We ran DFT-PBEsol on cubic AlPdRuMn (space group #216) (remark: not the ground state) and found that its K0 is 201 GPa.
We ran DFT-PBEsol on orthorhombic AuAg₂MgBa (space group #44) and found that its K0 is 54 GPa.
When rhombohedral HgGeF₆ (space group #148) is calculated with PET-MAD-S 1.6 (machine-learned potential), the K0 is 28 GPa.
When NbCo3Al2 (space group P4/mmm) is calculated with HSEsol, the K0 is 227 GPa.
We ran PET-OMAD-S (machine-learned potential) on monoclinic AuRb₄Br₂Cl (space group #10) and found that its K0 is 14 GPa.
When tetragonal Zn₂SrSiAs (space group #107) is calculated with DFT-PBEsol, the K0 is 64 GPa.
When triclinic AlGaIn₂Sb₂As₂ (space group #1) is calculated with DFT-PBEsol, the K0 is 54 GPa.
When orthorhombic HfSc₂O (space group #65) is calculated with DFT-PBEsol, the K0 is 106 GPa.
We ran DFT-PBEsol on LiNaAl2S4 (space group I-4) and found that its K0 is 41 GPa.
When orthorhombic Ag₂SiS₃ (space group #36) is calculated with DFT-PBEsol, the K0 is 64 GPa.
When monoclinic MoWTaP₃ (space group #8) is calculated with DFT-PBEsol, the K0 is 235 GPa.
We ran hybrid DFT (HSE06) on rhombohedral Cu₃CoMg₂ (space group #166) and found that its K0 is 101 GPa.
When CaRhGa (space group P4/nmm) is calculated with MACE-MPA-0 (machine-learned potential), the K0 is 53 GPa.
We ran hybrid DFT (HSE06) on tetragonal Co₂TaB₂ (space group #139) and found that its K0 is 323 GPa.
When rhombohedral ordered SnS₀.₂₅Te₀.₇₅ (space group #166) is calculated with PET-OMAD-S (machine-learned potential), the K0 is 47 GPa.
When Mg3TaNb2Pt6 (space group Cmmm) is calculated with DFT-PBEsol, the K0 is 178 GPa.
When CdTlGaSe2Te2 (space group C2) is calculated with DFT-PBEsol, the K0 is 28 GPa.
We ran DFT-PBEsol on monoclinic GaFrS₂ (space group #15) and found that its K0 is 16 GPa.
We ran MACE-MPA-0 (machine-learned potential) on Y2AgP2O (space group C2/m) and found that its K0 is 85 GPa.
We ran DFT-PBEsol on trigonal Al₃In₃Sb₅As (space group #156) and found that its K0 is 49 GPa.
We ran DFT (LDA) on SnZrCl6 (space group R-3) and found that its K0 is 27 GPa.
When monoclinic Cd₂Si₂AsP₃ (space group #5) is calculated with DFT-PBEsol, the K0 is 79 GPa.
We ran GFN1-xTB (tight binding) on trigonal Mo₂W₂S₇Se (space group #156) (remark: doubtful: it relaxed to a cell whose proportions differ from the given one's by over 8%) and found that its K0 is 58 GPa.
We ran MACE-MPA-0 (machine-learned potential) on η-Ti₃N₂ and found that its K0 is 200 GPa.
When monoclinic Ga₅Al₃P₃As₄Sb (space group #6) is calculated with PET-OMat-S+D3(BJ) (machine-learned potential), the K0 is 70 GPa.
When MgCd5S2Te4 (space group P3m1) is calculated with DFT-PBEsol, the K0 is 45 GPa.
We ran HISS on hexagonal AgYP (space group #187) and found that its K0 is 100 GPa.
We ran DFT-PBEsol on rhombohedral Zn₂HgMg₂Te₅ (space group #160) and found that its K0 is 42 GPa.
We ran MACE-MPA-0 (machine-learned potential) on rhombohedral IrLa₂Ba (space group #160) and found that its K0 is 22 GPa.
We ran PET-OMat-S (machine-learned potential) on hexagonal ZnIrNb (space group #189) and found that its K0 is 193 GPa.
We ran HISS on rhombohedral GaAg₂Sr (space group #166) and found that its K0 is 42 GPa.
We ran DFT-PBEsol on orthorhombic WV₂Si₆ (space group #21) and found that its K0 is 203 GPa.